DFT results

formula  symmetry  functional  remark  result
Ca1 Eu2 Zn1  P4/mmm, #123  r²SCAN+rVV10  -  site magnetic moment (max.) 6.95 Bohr magnetons; net magnetization 0.00 T; Fermi-level spin polarization magnitude 0.00 %; energy advantage of parallel spin alignment over the best alternative arrangement -50 meV per magnetic atom
As1 Cr4 O32 P8 Sn3  Cm, #8  r²SCAN+U  the magnetic order is undecided  site magnetic moment (max.) 3.02 Bohr magnetons; net magnetization 0.30 T; Fermi-level spin polarization magnitude 100 %; energy advantage of parallel spin alignment over the best alternative arrangement 0.0 meV per magnetic atom
Fe4 Hf1 Mn1  F-43m, #216  r2SCAN meta-GGA  -  site magnetic moment (max.) 3.61 Bohr magnetons; net magnetization 1.67 T; Fermi-level spin polarization magnitude 3 %; energy advantage of parallel spin alignment over the best alternative arrangement 131 meV per magnetic atom
Bi7 Cu1 Sb24 Se48  Cm, #8  r²SCAN+rVV10  the magnetic order is undecided  site magnetic moment (max.) 0.12 Bohr magnetons; net magnetization 0.00 T; Fermi-level spin polarization magnitude 3 %; energy advantage of parallel spin alignment over the best alternative arrangement 2 meV per magnetic atom
Co3 Fe1 Ni3  R3, #146  r2SCAN meta-GGA  -  site magnetic moment (max.) 3.00 Bohr magnetons; net magnetization 1.58 T; Fermi-level spin polarization magnitude 66 %; energy advantage of parallel spin alignment over the best alternative arrangement 118 meV per magnetic atom
Sr16Ni15MnO48  Cm  r²SCAN+U  the magnetic order is undecided  site magnetic moment (max.) 2.55 Bohr magnetons; net magnetization 0.04 T; energy advantage of parallel spin alignment over the best alternative arrangement 0.0 meV per magnetic atom
Mn2Co5SiB2  P4/mbm  r2SCAN meta-GGA  -  site magnetic moment (max.) 3.39 Bohr magnetons; net magnetization 1.14 T; Fermi-level spin polarization magnitude 26 %; energy advantage of parallel spin alignment over the best alternative arrangement 50 meV per magnetic atom
quadruple perovskite TmCu3Mn4O12  Im-3, #204  r2SCAN meta-GGA  4f moments left out  site magnetic moment (max.) 2.70 Bohr magnetons; net magnetization 0.62 T; Fermi-level spin polarization magnitude 100 %; energy advantage of parallel spin alignment over the best alternative arrangement -88 meV per magnetic atom